Computed values

Within r2SCAN, the hcp Ru(0001) / D023 Al3Zr(114) junction (listed from the bottom up, matched at 28:3 surface cells, strained by up to 1.1%, each crystal's close-packed rows turned from the last one's by 13°) (remark: an idealized interface) is found to have a vertical spacing between the top Ru plane and the bottom Al3Zr plane of 2.24 Å, a shortest Ru-Al distance between the lower Ru and the upper Al3Zr of 2.42 Å and a shortest Ru-Zr distance between the lower Ru and the upper Al3Zr of 2.49 Å.

A Ga atom (bonded to 4 O; 3.92 Å from the defect) at interstitial H (charge -1; as a hydroxyl; nearest metals Ga at 2.5 Å, In at 2.6 Å, Ga at 2.6 Å, In at 2.8 Å and Ga at 2.9 Å) in a-InGaO (In:Ga = 1:2) was studied in r2SCAN (remark: such values missed their lab check; a learned potential made the glass; metals trap two of the electrons, and in HSE06 such forms are almost never as stable as charge +1; includes a lasting rearrangement of the glass), where its gallium-71 quadrupolar coupling C_Q equals 8.1 MHz and its EFG asymmetry parameter η equals 0.19.

Within r²SCAN+rVV10, free-standing wz-ZnO(11-20) (bulk space group P6_3mc, thickness of 5 cation layers) (bare) (remark: not checked against measurements) is found to have a mean nearest-neighbor cation–anion distance in cation layer 1 from the surface (two-face average) of 1.890 Å, a mean nearest-neighbor cation–anion distance in cation layer 2 from the surface (two-face average) of 1.967 Å and a mean nearest-neighbor cation–anion distance in cation layer 3 from the surface (two-face average) of 1.975 Å.

the monocation [Cd(CH2N5)(H2O)5]⁺ in water solution (octahedral, singlet, ligand bound by 1 ring N; ligand, in any protonation state: 5-aminotetrazolate) was studied in B3LYP-D4/C-PCM with 12 explicit outer waters, where its mean cadmium–ring nitrogen bond length equals 2.277 Å, its Cd–water bond distance (avg.) equals 2.378 Å, its number of hydrogen bonds donated to outer-sphere water molecules equals 10 and its nHB accepted from outer-shell waters equals 5.

Within scalar-relativistic r²SCAN, an isolated pair of neutral Cu and Y atoms (lowest electronic state found, classical scattering by the repulsive part of the potential, Cu striking Y at rest, by laboratory energy) (remark: not checked against measurements) is found to have a Sn(E = 171 eV) of 319 eV Å², a Sn(E = 514 eV) of 603 eV Å², a Sn(E = 1715 eV) of 1140 eV Å² and a Sn(E = 5144 eV) of 1820 eV Å².

A surface O atom (bonded to H and 2 Al, and to Zr of the adsorbate; donating 2 H bonds to O; 0.1 Å above the adsorbate-free surface's top heavy atom; one of 2 alike) beside the adsorbed product of the step O-H* + ZrCp(NMe2)3 → O-Zr(C5H5)(NMe2)2* + HNMe2 on surface-hydroxylated (0001) α-Al2O3 (areal density of bridging OH = 15.3 nm⁻²) (coverage 0.73 per nm²) was studied in PBEsol ΔSCF on r²SCAN+rVV10 geometries (remark: its lab check passed, but had no case like this; the product may have lower forms), where its O 1s BE (vs. E_vac of the adsorbate-free surface, one-point calibration to experiment) equals 535.66 eV and its O 1s chemical shift referenced to the substrate's own O 1s line equals 1.32 eV.

Within transition-state theory on r²SCAN+rVV10, the reaction MoCp2H2 → MoH2(C5H5)* + C5H5* (MoCp2H2 = bis(cyclopentadienyl)dihydridomolybdenum) on clean platinum (111) surface (1.07 nm² cell, gas at 10 Pa) (remark: this method missed its lab check on sticking probabilities; a higher saddle may lie on the way; its electronic state is in doubt; the path was followed in a higher electronic state) is found to have a log10 of the back-reaction rate constant in s⁻¹ at 250 °C of 2.8 and a log10 γ (γ = reaction probability per collision) at 250 °C of 0.0.

the gas-phase reaction SnCl2(OiPr)2 → SnCl(OiPr)2 + Cl was studied in a collision-limit estimate on PBE0-D3(BJ) (remark: not checked against measurements), where its log10 of the upper-bound first-order rate constant (s⁻¹) in the high-pressure limit at 200 °C equals -21.3, its log10 of the upper-bound first-order rate constant (s⁻¹) in the high-pressure limit at 300 °C equals -14.4 and its log10 of the upper-bound first-order rate constant (s⁻¹) in the high-pressure limit at 400 °C equals -9.6.

Within r2SCAN, an O atom (bonded to 3 In and 1 Ga; 2.01 Å from the defect) at interstitial H (charge -1; as a hydroxyl; nearest metals Zn at 2.3 Å, Zn at 2.5 Å, In at 2.5 Å, In at 2.8 Å and Ga at 3.0 Å) in amorphous indium gallium zinc oxide with an atomic ratio of In:Ga:Zn = 3:1:1 (remark: such values missed their lab check; a learned potential made the glass; metals trap two of the electrons, and in HSE06 such forms are almost never as stable as charge +1; includes a lasting rearrangement of the glass) is found to have an electric quadrupole coupling constant C_Q of the O-17 nucleus of 1.50 MHz and an EFG asymmetry parameter η of 0.88.

the polar dissociation of gaseous C2F5CH2OH under electron impact (positive ion: rearranged CF3CF2CH2⁺, negative ion: OH⁻) (parent molecule: 2,2,3,3,3-pentafluoro-1-propanol) was studied in B2GP-PLYP-D3(BJ)//ωB97X-D3(BJ) (remark: not checked against measurements), where its thermodynamic threshold energy at 0 K equals 10.30 eV.

the gas-phase protolysis Pt(CH3)2(cod) + N2H4 → Pt(NH2NH)(CH3)(cod) + CH4 (cod: 1,5-cyclooctadiene) was studied in PW6B95-D3(BJ)//ωB97X-D3(BJ) (remark: the same calculation in ωB97M-V missed its lab check on activation energies), where its activation enthalpy at 298 K relative to the separated reactants on the singlet surface equals 149.1 kJ mol⁻¹.

Within optB88-vdW//rev-vdW-DF2, an adlayer of tmm on Al/Ru-terminated RuAl(110) (1.01 nm² cell, tmm: trimethylenemethane) (remark: not checked against measurements; a forced packing, past saturation) is found to have an average formation energy per adsorbed species at 4.9 per square nanometre, relative to CH4 and H2 in the gas phase of 4.14 eV and an average formation energy per adsorbed species at 5.9 per square nanometre, relative to CH4 and H2 in the gas phase of 4.71 eV.

An aluminum vacancy in Al8Mo3 [C2/m, No. 12] (the 4i Al site whose nearest neighbor is Al at 2.68 Å, cell with β = 101°) was studied in PBEsol + defect scattering theory (remark: not checked against measurements; only the initial slope, as a whole at.% may add far less; may not be converged with the cell's size), where its average residual resistivity per at.% over crystal directions, dilute limit equals 1720 μΩ cm per at.%.

the gas-phase dissociative electron attachment e⁻ + GeH2Cl2 → GeH2Cl⁻ + Cl was studied in r²SCAN-D4//ωB97X-D3(BJ) (remark: not checked against measurements), where its thermodynamic threshold energy at 0 K equals 1.79 eV.

Within r²SCAN+rVV10//rev-vdW-DF2, the sublimation 1/2 Mn2(C4H14NSi2)4(s) → MnC8H28N2Si4(g) (C4H14NSi2 has SMILES C[SiH](C)[N-][SiH](C)C) (molecular crystal, space group P-1, 1 formula unit per primitive cell) (remark: the same calculation in rev-vdW-DF2 missed its lab check on differences between like compounds; the crystal's bond lengths may be wrong, to judge by measurements) is found to have a static sublimation energy without vibrational contributions of 183.6 kJ mol⁻¹ and a ΔH_sub(298 K) estimated as ΔE_static − 2RT of 178.6 kJ mol⁻¹.

N on O's site in Si2N2O [Cmc21] (charge +1, spin 1, about Cs symmetry, nucleus: N with 2 Si at 1.77 Å, part of the defect and with the most spin) was studied in DD-PBE0 on HSE06 geometries (remark: HSE06, which gave the structure, may spread the hole too far), where its isotropic ¹⁴N hfcc equals 24.0 MHz, its ¹⁴N anisotropic hyperfine constant b (A∥ = a + 2b) equals -20.2 MHz, its e²Qq/h (¹⁴N) equals -4.19 MHz and its net unpaired spin inside the atomic Voronoi polyhedron equals 1.600 electrons.